Simulation summary

Pb3Hg3SeTeS4 (Cm) | r²SCAN | ΔE_mix vs. Cm Pb3Hg3SeTe5 and Cm Pb3Hg3SeS5 24.84 meV/atom